Relaxed structures from a DFT study of interstitial F near the interface of amorphous HfO2 on amorphous InGaZn4O7

They can include metastable forms and reference structures, such as a clean host or a free molecule. Learned potentials proposed many of the starting structures, and made any amorphous part.

A periodic cell (FGa11Hf40In11O157Zn44, charge -1), relaxed in r2SCAN:
264
Lattice="11 0 0 0 11 0 0 0 26.5684" pbc="T T T"
O 4.387 8.6 0.134
O 10.951 7.11 0.563
O 2.94 6.46 0.663
In 1.474 2.515 0.828
O 6.767 8.947 0.919
O 9.707 9.485 0.89
Zn 0.134 10.784 1.04
Zn 7.343 7.091 1.111
O 6.173 5.534 1.316
Zn 5.913 1.772 1.426
O 1.859 9.957 1.403
O 1.279 4.468 1.461
Zn 2.851 8.35 1.454
O 5.179 10.958 1.528
In 7.977 10.489 1.601
O 10.861 1.563 2.016
Zn 4.428 6.011 1.966
Zn 3.322 0.039 2.111
Zn 10.16 7.92 2.182
O 7.808 1.424 2.32
O 2.635 1.842 2.441
Zn 5.524 9.108 2.51
O 5.433 3.207 2.601
O 8.917 4.115 2.654
Zn 6.944 4.353 2.675
Ga 9.306 2.35 2.769
O 8.42 7.243 2.776
O 4.212 7.782 2.871
Zn 1.472 5.163 3.203
O 3.456 5.381 3.574
O 0.115 6.497 3.641
O 7.03 9.935 3.579
Zn 0.994 1.812 3.691
In 3.736 3.191 3.714
O 10.254 9.165 3.907
O 3.961 10.572 3.979
In 9.05 5.702 4.107
Zn 5.759 0.203 4.378
O 1.715 3.495 4.408
O 9.957 1.868 4.509
O 2.178 8.351 4.537
Zn 8.202 8.698 4.473
O 7.108 4.866 4.6
Ga 3.578 6.994 4.62
Zn 10.136 10.933 4.716
Ga 0.402 7.944 4.76
O 5.013 2.03 5.017
O 1.256 0.286 5.071
Ga 2.726 10.019 5.152
Zn 6.358 3.336 5.401
O 8.281 7.189 5.653
O 5.05 7.376 5.663
O 10.046 4.951 5.847
Zn 1.044 4.674 5.872
Zn 9.564 3.056 6.096
O 2.39 6.07 6.136
Zn 6.517 6.137 6.053
O 8.871 10.363 6.078
O 5.974 10.819 6.375
Ga 1.175 1.352 6.617
O 0.103 7.936 6.57
O 7.763 2.39 6.7
Zn 4.669 1.301 6.766
O 5.351 4.472 6.798
Zn 5.29 8.94 6.79
Ga 7.66 0.464 6.917
O 0.47 3.006 6.907
O 3.255 9.482 6.873
In 9.466 6.581 7.309
O 2.843 1.119 7.363
Zn 3.717 5.282 7.422
Zn 10.196 9.574 7.358
Zn 2.001 7.663 7.532
O 0.043 0.343 7.672
O 7.628 5.524 7.911
In 6.613 3.64 8.318
O 6.258 8.333 8.368
O 5.218 2.034 8.501
Ga 2.65 10.462 8.473
O 3.49 6.85 8.629
O 7.649 0.239 8.731
Zn 0.687 3.93 8.694
O 10.717 5.609 8.703
O 9.351 8.413 8.72
O 1.408 9.116 8.822
O 2.63 4.16 8.872
Zn 3.271 2.352 9.184
Ga 0.235 0.989 9.407
In 6.721 6.46 9.541
Zn 5.736 0.51 9.566
Zn 4.517 8.311 9.592
O 4.184 10.265 9.59
O 2.026 0.789 9.787
O 10.72 2.669 9.801
In 7.64 9.332 9.822
O 5.344 4.879 9.95
O 7.412 3.115 10.309
In 10.87 9.008 10.268
Zn 8.277 1.33 10.418
In 3.318 5.601 10.428
Ga 10.273 5.928 10.435
O 10.057 10.993 10.353
O 8.43 6.134 10.823
O 6.208 7.968 10.867
O 4.012 2.085 11.028
O 6.862 0.031 11.107
Zn 5.571 3.241 11.086
O 0.413 7.191 11.104
O 3.592 7.562 11.236
O 8.982 8.978 11.476
Zn 8.39 4.283 11.604
In 3.374 10.959 11.567
O 10.388 4.584 11.716
Zn 10.777 2.678 11.766
O 1.522 9.962 11.951
O 2.277 4.723 12.054
Zn 1.981 8.088 12.078
O 9.067 1.688 12.301
Zn 2.747 2.784 12.35
Zn 9.484 10.725 12.259
Zn 8.42 7.44 12.471
Ga 5.154 7.767 12.481
O 4.736 9.639 12.627
O 4.805 5.945 12.918
O 1.049 1.917 12.969
F 5.346 3.468 13.037
Zn 6.384 10.72 12.958
Zn 0.488 5.566 13.052
O 3.752 0.903 13.506
O 8.04 4.186 13.523
O 6.794 7.383 13.461
O 1.528 7.183 13.71
Zn 1.087 10.954 13.711
Zn 3.311 5.191 13.771
Zn 6.403 5.346 13.803
O 9.697 6.682 13.805
Ga 8.233 2.351 13.876
O 10.229 10.041 13.89
O 6.606 1.503 13.971
O 3.026 3.268 14.324
Zn 10.81 8.197 14.304
O 7.132 9.752 14.457
O 10.906 4.294 14.637
Zn 4.123 10.216 14.597
Hf 4.84 2.154 14.745
O 4.533 8.232 14.883
O 2.191 9.787 14.923
Hf 1.183 2.774 14.975
O 9.319 1.599 15.178
Hf 9.256 5.338 15.319
Hf 2.603 7.762 15.44
Hf 8.783 10.43 15.397
Hf 6.574 7.937 15.495
O 0.997 0.944 15.61
O 2.922 5.783 15.609
O 7.248 5.953 15.57
O 5.095 3.784 16.017
O 4.773 0.656 16.099
O 0.643 7.985 16.119
O 8.556 8.379 16.076
O 8.211 3.824 16.216
O 7.615 0.501 16.666
O 10.28 10.065 16.66
O 1.887 3.322 16.814
Hf 1.333 10.315 16.867
O 9.819 6.058 17.102
O 5.344 6.499 17.061
O 5.963 9.084 17.106
Hf 8.783 2.15 17.213
Hf 3.397 4.675 17.221
O 2.895 8.773 17.238
Hf 6.593 4.746 17.337
Hf 10.121 8.062 17.45
Hf 5.888 0.051 17.718
O 1.96 0.717 18.105
O 10.286 3.561 18.066
Hf 4.5 7.927 18.188
O 10.151 1.074 18.334
O 7.276 2.853 18.331
Hf 0.925 2.322 18.52
O 4.931 4.238 18.531
O 3.013 6.251 18.467
O 0.378 9.375 18.643
O 7.696 5.831 18.734
O 8.78 8.662 18.93
O 4.714 9.882 19
O 7.461 0.221 19.117
O 2.334 3.812 19.23
Hf 9.578 5.14 19.188
O 5.115 1.489 19.252
O 0.273 6.805 19.328
Hf 9.357 10.617 19.576
O 5.622 7.417 19.856
Hf 4.205 3.223 20.113
Hf 1.832 5.67 20.147
Hf 7.214 1.982 20.324
Hf 7.661 7.684 20.288
O 8.656 3.639 20.386
Hf 1.068 8.784 20.393
O 0.637 2 20.523
O 2.398 10.314 20.612
Hf 4.365 10.966 20.593
O 10.936 4.667 20.763
O 2.694 7.558 20.774
O 8.99 1.125 20.867
O 8.965 6.397 20.956
O 5.911 3.41 21.134
O 10.871 10.338 21.059
O 3.34 1.67 21.205
O 3.57 4.968 21.249
O 8.355 9.507 21.31
O 6.16 0.525 21.483
Hf 10.017 2.749 21.571
Hf 4.695 7.355 21.698
Hf 1.584 0.736 21.863
O 4.723 9.425 21.913
O 10.957 7.954 22.063
O 6.72 7.962 22.168
O 1.392 5.878 22.364
Hf 10.201 5.891 22.496
O 7.863 2.527 22.698
O 5.759 5.869 22.671
Hf 6.622 10.014 22.712
O 1.701 3.164 22.919
Hf 9.912 9.854 22.868
O 10.83 1.128 22.967
Hf 6.539 4.048 22.996
O 1.565 9.71 23.036
O 10.296 3.926 23.225
Hf 2.915 4.594 23.17
O 3.598 7.296 23.403
Hf 1.568 7.684 23.44
O 8.28 5.465 23.469
O 4.619 3.449 23.641
O 8.295 10.865 23.582
O 2.389 0.942 23.802
O 8.858 8.235 23.784
Hf 7.111 7.063 24.107
O 5.726 0.588 24.265
Hf 0.51 2.448 24.499
O 10.976 6.716 24.491
O 6.089 8.886 24.515
Hf 7.756 1.485 24.663
O 10.749 9.699 24.794
Hf 4.066 1.848 24.866
Zn 9.125 4.129 24.918
O 2.466 5.648 24.863
O 7.169 3.554 25
Hf 1.829 10.403 25.036
O 9.535 2.083 25.142
O 5.604 6.103 25.274
O 2.129 8.381 25.283
O 2.385 2.916 25.546
Hf 3.907 7.135 25.487
O 10.974 4.101 25.745
Hf 9.855 8.088 25.651
O 3.661 0.008 25.797
O 8.192 6.989 25.921
O 0.815 0.888 26.056
Hf 5.563 10.165 26.071
O 7.284 0.379 26.337
Zn 5.89 4.381 26.278
O 5.074 2.597 26.407
Hf 1.084 5.643 26.395

A periodic cell (FGa11Hf40In11O157Zn44, charge +1), relaxed in r2SCAN:
264
Lattice="11 0 0 0 11 0 0 0 26.5684" pbc="T T T"
O 4.389 8.613 0.136
O 10.938 7.113 0.561
O 2.946 6.471 0.672
In 1.45 2.515 0.86
O 6.747 8.949 0.948
O 9.702 9.488 0.888
Zn 7.341 7.101 1.135
Zn 0.134 10.783 1.059
O 6.173 5.543 1.324
Zn 5.918 1.791 1.443
O 1.878 9.974 1.381
O 1.273 4.476 1.481
Zn 2.867 8.362 1.474
O 5.188 10.978 1.519
In 7.979 10.491 1.618
O 10.847 1.564 2.028
Zn 4.421 6.014 1.989
Zn 3.327 0.059 2.121
Zn 10.152 7.918 2.192
O 7.787 1.437 2.316
O 2.629 1.851 2.47
O 5.4 3.251 2.572
Zn 5.522 9.125 2.554
O 8.894 4.122 2.679
Zn 6.93 4.372 2.709
Ga 9.29 2.354 2.786
O 8.413 7.245 2.79
O 4.221 7.787 2.889
Zn 1.465 5.171 3.226
O 3.453 5.399 3.61
O 0.113 6.509 3.642
O 7.049 9.942 3.589
Zn 0.982 1.838 3.717
In 3.728 3.21 3.746
O 10.26 9.17 3.905
O 3.999 10.555 3.965
In 9.05 5.717 4.132
Zn 5.79 0.238 4.368
O 1.711 3.523 4.434
O 9.957 1.868 4.515
Zn 8.223 8.74 4.549
O 7.098 4.87 4.62
O 2.196 8.348 4.566
Ga 3.6 7.001 4.661
Zn 10.165 10.934 4.73
Ga 0.41 7.955 4.76
O 5.027 2.044 5.005
O 1.281 0.288 5.075
Ga 2.759 10.023 5.153
Zn 6.387 3.326 5.452
O 8.257 7.185 5.682
O 5.079 7.373 5.694
Zn 1.057 4.707 5.921
O 10.049 4.97 5.864
Zn 9.571 3.073 6.104
Zn 6.529 6.118 6.129
O 8.897 10.339 6.082
O 2.43 6.09 6.242
O 6.029 10.846 6.356
Ga 1.186 1.36 6.621
O 0.095 7.918 6.561
Zn 4.676 1.281 6.749
O 7.778 2.399 6.702
Zn 5.396 8.978 6.726
O 5.352 4.487 6.802
Ga 7.713 0.481 6.923
O 0.47 3.009 6.893
O 3.344 9.512 6.861
O 2.851 1.134 7.368
In 9.45 6.584 7.358
Zn 10.268 9.577 7.379
Zn 3.745 5.291 7.532
Zn 1.96 7.648 7.557
O 0.041 0.369 7.672
O 7.605 5.532 7.977
O 6.373 8.345 8.32
In 6.566 3.634 8.38
Ga 2.697 10.473 8.439
O 5.217 1.991 8.488
O 7.718 0.263 8.737
Zn 0.636 3.867 8.688
O 10.789 5.604 8.668
O 9.445 8.414 8.736
O 3.436 6.941 8.828
O 1.415 9.162 8.754
O 2.577 4.153 8.873
Zn 3.337 2.39 9.216
Ga 0.251 0.944 9.424
Zn 4.676 8.341 9.381
Zn 5.78 0.518 9.588
O 4.208 10.242 9.587
O 5.185 4.847 9.749
In 6.744 6.352 9.721
O 2.064 0.799 9.802
O 10.675 2.612 9.807
In 7.741 9.318 9.774
In 10.979 8.957 10.315
Zn 8.251 1.394 10.42
O 7.376 3.156 10.355
In 3.216 5.553 10.432
Ga 10.427 5.934 10.419
O 10.149 10.893 10.39
O 8.633 6.264 10.751
O 6.083 8.018 10.818
O 0.713 7.124 10.986
O 4.07 2.142 11.065
O 6.918 10.985 11.084
Zn 5.552 3.491 11.337
In 3.347 0.011 11.495
O 8.98 8.904 11.504
Zn 8.441 4.37 11.601
O 10.465 4.586 11.708
Zn 10.759 2.65 11.764
F 6.591 5.331 11.761
O 1.618 9.817 11.927
O 2.308 4.614 12.104
O 3.759 6.905 12.096
Zn 2.119 7.981 12.192
Zn 9.434 10.661 12.239
O 9.078 1.617 12.285
Zn 2.751 2.684 12.427
Zn 8.334 7.38 12.491
Ga 5.22 7.976 12.512
O 4.733 9.767 12.602
Zn 6.419 10.823 12.938
O 1.005 1.846 12.98
Zn 0.572 5.46 13.093
O 5.094 3.954 13.268
O 3.683 0.933 13.468
O 6.586 7.201 13.48
O 8.242 4.13 13.581
Zn 3.496 5.125 13.644
Zn 1.068 10.886 13.681
O 6.547 1.637 13.81
O 1.391 7.144 13.776
Ga 8.275 2.307 13.852
Zn 6.499 5.149 13.855
O 9.562 6.682 13.854
O 10.217 10.012 13.893
Zn 10.733 8.153 14.311
O 7.143 9.685 14.344
O 2.918 3.182 14.421
Zn 4.095 10.264 14.579
Hf 4.81 2.278 14.697
O 10.938 4.304 14.655
O 4.491 8.266 14.792
O 2.19 9.744 14.882
Hf 1.093 2.692 15.001
O 9.328 1.573 15.188
Hf 9.253 5.274 15.307
Hf 2.569 7.726 15.429
Hf 8.747 10.382 15.378
O 3.099 5.765 15.46
Hf 6.523 7.878 15.532
O 0.966 0.851 15.616
O 7.231 5.904 15.576
O 4.759 0.667 16.002
O 5.067 3.745 16.108
O 0.62 8.003 16.147
O 8.484 8.367 16.098
O 8.183 3.795 16.259
O 7.536 0.509 16.564
O 10.217 10.039 16.683
O 1.812 3.313 16.826
Hf 1.297 10.274 16.874
O 5.386 6.583 17.029
O 5.888 9.12 17.047
Hf 3.368 4.634 17.149
O 9.795 6.029 17.116
Hf 8.723 2.106 17.226
O 2.877 8.773 17.208
Hf 6.584 4.75 17.369
Hf 10.081 8.026 17.468
Hf 5.833 0.08 17.661
O 1.932 0.688 18.105
O 10.242 3.517 18.094
Hf 4.467 7.946 18.188
O 10.142 1.043 18.318
O 7.232 2.872 18.344
O 2.958 6.235 18.342
Hf 0.908 2.303 18.532
O 4.882 4.303 18.537
O 0.328 9.368 18.659
O 7.678 5.842 18.767
O 8.739 8.65 18.93
O 7.474 0.269 19.025
O 4.699 9.896 18.976
O 5.08 1.502 19.223
O 2.31 3.799 19.234
Hf 9.567 5.124 19.195
O 0.245 6.801 19.317
Hf 9.335 10.592 19.572
O 5.606 7.417 19.839
Hf 4.182 3.237 20.099
Hf 1.829 5.675 20.093
Hf 7.192 1.988 20.296
Hf 7.64 7.651 20.282
O 8.63 3.641 20.398
Hf 1.061 8.784 20.391
O 0.62 1.994 20.536
O 2.384 10.313 20.601
Hf 4.347 10.975 20.574
O 2.722 7.566 20.66
O 8.966 1.128 20.846
O 10.932 4.662 20.76
O 8.958 6.386 20.978
O 5.892 3.399 21.131
O 10.86 10.346 21.065
O 3.323 1.672 21.205
O 3.57 5.006 21.213
O 8.335 9.513 21.299
O 6.158 0.519 21.444
Hf 9.998 2.742 21.576
Hf 4.676 7.364 21.676
Hf 1.573 0.725 21.864
O 4.708 9.431 21.898
O 10.952 7.976 22.067
O 6.704 7.961 22.159
O 1.391 5.922 22.334
Hf 10.219 5.895 22.488
O 7.873 2.531 22.713
O 5.762 5.87 22.652
Hf 6.612 10.013 22.688
Hf 9.897 9.851 22.864
O 10.826 1.151 22.973
O 1.729 3.233 22.97
Hf 6.523 4.047 22.977
O 1.593 9.727 23.041
O 10.306 3.932 23.22
Hf 2.942 4.676 23.155
O 3.568 7.257 23.379
O 8.277 5.45 23.504
Hf 1.541 7.705 23.465
O 4.615 3.479 23.646
O 8.284 10.867 23.574
O 2.366 0.98 23.812
O 8.843 8.235 23.779
Hf 7.1 7.075 24.106
O 5.726 0.615 24.256
Hf 0.538 2.465 24.504
O 10.963 6.721 24.489
O 6.072 8.895 24.503
Hf 7.738 1.466 24.668
O 10.759 9.68 24.775
Hf 4.051 1.874 24.856
Zn 9.12 4.111 24.886
O 2.454 5.657 24.878
O 7.159 3.546 25.001
Hf 1.83 10.42 25.049
O 9.522 2.124 25.139
O 5.594 6.106 25.266
O 2.145 8.398 25.289
Hf 3.896 7.144 25.493
O 2.403 2.903 25.606
O 10.981 4.102 25.744
Hf 9.843 8.094 25.657
O 3.668 0.031 25.785
O 8.159 7.024 25.931
O 0.791 0.892 26.055
Hf 5.558 10.173 26.066
O 7.301 0.349 26.328
Zn 5.905 4.41 26.281
O 5.134 2.61 26.396
Hf 1.081 5.642 26.418

A periodic cell (FGa11Hf40In11O157Zn44, charge +1), relaxed in r2SCAN:
264
Lattice="11 0 0 0 11 0 0 0 26.5684" pbc="T T T"
O 4.393 8.601 0.136
O 10.934 7.109 0.565
O 2.939 6.469 0.673
In 1.423 2.526 0.85
O 9.694 9.479 0.905
O 6.743 8.948 0.962
Zn 7.321 7.098 1.127
Zn 0.115 10.787 1.055
O 6.164 5.54 1.322
O 1.872 9.975 1.326
Zn 5.9 1.778 1.446
O 1.262 4.482 1.479
Zn 2.855 8.36 1.458
O 5.175 10.968 1.507
In 7.97 10.488 1.625
O 10.82 1.564 2.03
Zn 4.413 6.008 1.985
Zn 3.314 0.061 2.094
Zn 10.129 7.904 2.19
O 7.765 1.432 2.311
O 2.602 1.841 2.453
O 5.354 3.255 2.53
Zn 5.497 9.142 2.548
O 8.864 4.114 2.676
Zn 6.894 4.35 2.712
Ga 9.263 2.349 2.793
O 8.385 7.244 2.796
O 4.204 7.79 2.889
Zn 1.453 5.182 3.22
O 3.439 5.396 3.596
O 0.079 6.511 3.637
O 7.018 9.949 3.614
Zn 0.956 1.813 3.703
In 3.705 3.201 3.721
O 10.196 9.178 3.93
O 3.972 10.579 3.96
In 9.011 5.701 4.124
Zn 5.763 0.196 4.447
O 1.687 3.503 4.414
O 9.902 1.859 4.53
O 2.151 8.37 4.537
Zn 8.173 8.687 4.497
O 7.059 4.854 4.624
Ga 3.565 7.018 4.634
Ga 0.37 7.962 4.752
Zn 10.069 10.929 4.781
O 5.043 2.052 4.98
O 1.225 0.284 5.06
Ga 2.718 10.042 5.129
Zn 6.383 3.329 5.514
O 8.211 7.18 5.678
O 5.019 7.383 5.725
Zn 0.998 4.688 5.873
O 9.996 4.955 5.854
Zn 9.515 3.058 6.123
O 2.356 6.094 6.132
Zn 6.478 6.123 6.101
O 8.847 10.351 6.185
O 5.961 10.845 6.477
Ga 1.121 1.367 6.595
O 0.054 7.906 6.554
Zn 4.62 1.376 6.717
O 7.742 2.391 6.783
O 5.309 4.497 6.835
O 3.293 9.53 6.836
O 0.422 3.019 6.885
Zn 5.288 8.934 6.868
Ga 7.666 0.481 7.016
O 2.802 1.161 7.312
In 9.409 6.569 7.335
Zn 3.671 5.324 7.415
Zn 10.263 9.554 7.422
Zn 1.925 7.642 7.481
O 10.99 0.378 7.661
O 7.54 5.578 7.965
Ga 2.643 10.5 8.396
O 5.118 2.093 8.465
In 6.491 3.719 8.461
O 6.168 8.359 8.579
Zn 0.593 3.907 8.665
O 10.664 5.588 8.692
O 3.382 6.904 8.672
O 1.393 9.155 8.677
O 2.537 4.234 8.808
O 9.417 8.356 8.754
O 7.564 0.241 8.873
Zn 3.194 2.427 9.126
Zn 5.661 0.39 9.237
Ga 0.193 0.945 9.419
Zn 4.422 8.303 9.578
O 4.141 10.246 9.565
O 2.021 0.783 9.731
In 6.732 6.51 9.667
O 10.721 2.634 9.817
In 7.938 9.316 9.908
O 5.274 4.994 10.022
O 7.318 3.228 10.427
In 3.147 5.613 10.372
In 0.187 8.944 10.358
O 10.185 10.789 10.358
Ga 10.396 5.975 10.451
Zn 7.947 1.411 10.657
O 8.533 6.081 10.82
O 0.901 7.014 10.851
O 3.677 2.451 11.021
F 5.715 1.099 11.126
O 6.679 8.027 11.148
Zn 5.427 3.357 11.322
O 3.921 7.442 11.405
In 3.435 0.213 11.466
O 7.693 10.665 11.503
Zn 8.502 4.282 11.633
O 9.469 8.63 11.63
O 10.548 4.631 11.736
Zn 10.777 2.677 11.753
O 1.713 9.925 11.917
Zn 2.228 8.073 12.124
O 2.458 4.906 12.248
Zn 9.485 10.603 12.215
O 9.123 1.759 12.3
Zn 2.583 2.889 12.468
Zn 8.248 7.355 12.458
Ga 5.301 8.086 12.533
O 4.826 9.868 12.537
O 0.978 1.913 13.044
Zn 6.46 10.864 12.974
Zn 0.663 5.529 13.087
O 5.18 3.975 13.209
O 3.753 1.002 13.453
O 6.482 6.985 13.473
O 8.236 4.176 13.578
O 1.44 7.271 13.671
Zn 1.111 10.943 13.675
O 6.624 1.638 13.892
Ga 8.34 2.344 13.9
Zn 3.601 5.019 13.854
O 9.499 6.738 13.889
O 10.243 10.099 13.899
Zn 6.517 5.068 14.004
Zn 10.722 8.2 14.189
O 7.159 9.563 14.336
O 2.929 3.201 14.455
Zn 4.109 10.293 14.517
O 4.494 8.239 14.618
Hf 4.841 2.245 14.698
O 10.979 4.387 14.657
O 2.221 9.816 14.898
Hf 1.086 2.743 15.056
O 9.382 1.605 15.228
Hf 9.293 5.322 15.341
Hf 2.555 7.781 15.384
Hf 8.745 10.35 15.381
O 3.06 5.817 15.51
Hf 6.527 7.869 15.525
O 7.274 5.925 15.648
O 0.99 0.904 15.656
O 4.778 0.695 16.021
O 5.086 3.814 16.047
O 0.609 7.975 16.065
O 8.476 8.377 16.149
O 8.218 3.803 16.248
O 7.557 0.488 16.552
O 10.255 10.041 16.638
O 1.832 3.358 16.861
Hf 1.325 10.314 16.88
O 5.349 6.562 17.021
O 5.847 9.107 16.995
Hf 8.756 2.1 17.226
Hf 3.388 4.675 17.194
O 9.829 6.043 17.154
O 2.884 8.761 17.177
Hf 6.605 4.732 17.382
Hf 10.116 8.049 17.45
Hf 5.846 0.071 17.664
O 1.967 0.708 18.124
O 10.255 3.517 18.09
Hf 4.46 7.927 18.188
O 10.161 1.034 18.322
O 7.237 2.857 18.322
O 2.984 6.248 18.405
Hf 0.918 2.308 18.55
O 4.897 4.265 18.533
O 0.362 9.374 18.63
O 7.681 5.827 18.768
O 8.777 8.643 18.937
O 7.482 0.257 19.016
O 4.715 9.884 18.965
O 5.092 1.489 19.224
Hf 9.571 5.121 19.205
O 2.321 3.801 19.267
O 0.289 6.829 19.359
Hf 9.346 10.592 19.577
O 5.618 7.418 19.837
Hf 4.187 3.218 20.114
Hf 1.833 5.664 20.145
Hf 7.196 1.975 20.291
Hf 7.655 7.659 20.29
O 8.637 3.626 20.383
Hf 1.056 8.756 20.38
O 0.623 1.986 20.545
O 2.389 10.293 20.602
Hf 4.35 10.954 20.57
O 2.718 7.562 20.715
O 8.965 1.115 20.849
O 10.934 4.659 20.762
O 8.964 6.38 20.978
O 5.903 3.388 21.132
O 10.866 10.326 21.058
O 3.332 1.652 21.21
O 3.595 5.002 21.231
O 8.341 9.505 21.299
O 6.163 0.507 21.438
Hf 9.993 2.731 21.583
Hf 4.691 7.347 21.679
Hf 1.576 0.703 21.866
O 4.715 9.419 21.898
O 10.959 7.961 22.072
O 6.712 7.957 22.163
O 1.399 5.899 22.349
Hf 10.219 5.892 22.503
O 7.889 2.526 22.709
O 5.783 5.859 22.656
Hf 6.614 10.011 22.694
Hf 9.909 9.838 22.869
O 10.827 1.137 22.967
O 1.747 3.219 22.967
Hf 6.538 4.035 22.982
O 1.579 9.722 23.053
O 10.32 3.922 23.221
Hf 2.959 4.657 23.17
O 3.588 7.247 23.387
O 8.293 5.439 23.509
Hf 1.562 7.697 23.455
O 4.631 3.461 23.645
O 8.293 10.855 23.573
O 2.353 0.965 23.82
O 8.859 8.216 23.774
Hf 7.107 7.064 24.106
O 5.736 0.594 24.245
Hf 0.55 2.45 24.495
O 10.978 6.715 24.495
O 6.081 8.879 24.506
Hf 7.747 1.454 24.671
O 10.749 9.685 24.793
Hf 4.053 1.857 24.852
Zn 9.133 4.094 24.892
O 2.469 5.642 24.885
O 7.17 3.535 25.003
O 9.532 2.109 25.134
Hf 1.826 10.407 25.07
O 5.601 6.091 25.266
O 2.146 8.381 25.285
Hf 3.906 7.131 25.494
O 2.414 2.891 25.604
O 10.995 4.086 25.747
Hf 9.847 8.087 25.659
O 3.676 0.015 25.774
O 8.161 7.024 25.933
O 0.789 0.894 26.061
Hf 5.564 10.161 26.063
O 7.309 0.332 26.324
Zn 5.909 4.394 26.284
O 5.146 2.587 26.381
Hf 1.082 5.645 26.41
